First-principles data

compound & case & functional & remark & e²Qq/h (¹⁴N) [MHz] \\
\hline
wurtzite aluminum nitride & carbon at the nitrogen position neighboring zirconium at the aluminum position, charge +1, spin 1/2, about C3v symmetry, nucleus: N with 4 Al at 1.89 to 1.90 Å, 2.94 Å from the atom with the most spin, mean of 3 alike & PBEsol on HSE06 geometries & the sign means little, as η is near 1 & 0.30 \\